compound	system	functional	result
monoclinic (P21/c) HfO2 with Ca on 6.25% of the cation sites and Ta on 12.5% of the cation sites	stress-free, one quasi-random Hf26Ta4Ca2O64 cell	r²SCAN+rVV10	mean atomic charge of Ta from Bader analysis 3.02 e; mean atomic charge of Hf from Bader analysis 2.72 e; mean atomic charge of Ca from Bader analysis 1.57 e; mean atomic charge of O from Bader analysis -1.34 e
antipolar orthorhombic (Pbca) HfO2 with Mg on 3.12% of the cation sites and Ta on 6.25% of the cation sites	stress-free, one quasi-random Hf29Ta2MgO64 cell	r²SCAN+rVV10	mean atomic charge of Ta from Bader analysis 3.04 e; mean atomic charge of Hf from Bader analysis 2.73 e; mean atomic charge of Mg from Bader analysis 1.78 e; mean atomic charge of O from Bader analysis -1.36 e
cation-codoped polar orthorhombic ZrO2 containing Mg (6.25% of cation sites) and Ta (12.5% of cation sites)	stress-free, one quasi-random Zr26Ta4Mg2O64 cell	r²SCAN+rVV10	mean atomic charge of Ta from Bader analysis 3.03 e; mean atomic charge of Zr from Bader analysis 2.69 e; mean atomic charge of Mg from Bader analysis 1.78 e; mean atomic charge of O from Bader analysis -1.34 e